First-principles data

compound	symmetry	system	functional	result
InAl2N3	P-3m1	+3% uniaxial strain along [1-100], other dimensions held	r2SCAN meta-GGA	total energy per atom referenced to zero strain 12.02 meV/atom; uniaxial stress σ (positive in tension) 13.11 GPa
Si₄Ge₃Sn	No. 8	under biaxial strain of -1% in the (001) plane	HSE06 hybrid DFT	total energy per atom referenced to zero strain 2.081 meV/atom; average in-plane stress (tensile positive) -1.450 GPa
Ca₃SrO₄	No. 221	under biaxial strain of +3% in the (001) plane	PBEsol+D3(BJ)	total energy per atom referenced to zero strain 18.78 meV/atom; average in-plane stress (tensile positive) 6.590 GPa
HgZnSe₂	No. 8	+2% strain along [001], no Poisson relaxation	MACE-MPA-0 (machine-learned potential)	total energy per atom referenced to zero strain 2.382 meV/atom; uniaxial stress σ (positive in tension) 1.392 GPa
gamma-InSe	No. 160	under biaxial strain of +2.4% in the (0001) plane	DFT-LDA	total energy per atom referenced to zero strain 7.482 meV/atom; average in-plane stress (tensile positive) 1.718 GPa
MnCr₃Hf₂	No. 166	+2.4% uniaxial deformation along [112̄0]	PET-OMat-S (machine-learned potential)	total energy per atom referenced to zero strain 4.267 meV/atom; uniaxial stress σ (positive in tension) 4.021 GPa
SrCs₂F₄	No. 139	under biaxial strain of +1% in the (001) plane	PET-OMAD-S+D3(BJ) (machine-learned potential)	total energy per atom referenced to zero strain 1.115 meV/atom; average in-plane stress (tensile positive) 0.756 GPa
Al3PAs2	P3m1	-1% uniaxial strain along [1-100]	r²SCAN-L	total energy per atom referenced to zero strain 0.662 meV/atom; uniaxial stress σ (positive in tension) -1.186 GPa